At the HSE06 level, the (100) surface of TlInF3 (space group I4/mmm) (8.6 Å film) shows a mean nearest-neighbour (NN) spacing of 2.231 Å, a slab thickness d between the centres of the outermost atoms of 7.015 Å and a minimum atomic pair distance r_min of 2.003 Å.
According to LDA, monoclinic Ca2MnSbO6 (space group C2/m, monoclinic) (remark: not the ground state) has a maximum spin magnetic moment on a single atom of 3.768 μB.
According to HSE06, monoclinic LaAuO3(100) (space group P21/m, monoclinic) (3.8 Å thin film) has an E_vac − E_VBM of 5.1 eV.
At the r2SCAN level, monoclinic LiMgCl2Br(010) (space group P21/m, monoclinic) (11.3 Å thin film) shows a calculated smallest valence-to-conduction band gap at the same k-point of 5.511 eV.